DFT results

At the WC level, a (110) slab of Cs2MnCl6 (cesium manganese chloride) (Fm-3m) (7.2 Å thin film) shows an ionization energy of 6.47 eV.